Simulation summary

With WC, we obtain for CsCl-type ruthenium monoaluminide a DOS near E$_{F}$ (about ±0.4 eV) of 0.744 states/eV per atom.

Calculations on a neutral indium-on-nickel antisite defect (InNi) in Ni$_{2}$MnIn (Fm$\bar{3}$m) (32-atom simulation cell, with respect to the elemental phases) with DFT (PBE) yield a formation energy E$_{f}$ of 1.61 eV.

With DFT (PBEsol), we obtain for a sheet of Hf$_{4}$S$_{3}$Se$_{5}$ an E$_{vac}$ − E$_{CBM}$ of 5.10 eV.

With DFT (PBEsol), we obtain for the (11-20) surface of ZrTi2C (P63/mmc) (7.6 Å film) a DOS near E$_{F}$ (about ±0.2 eV) of 0.951 states/eV per atom.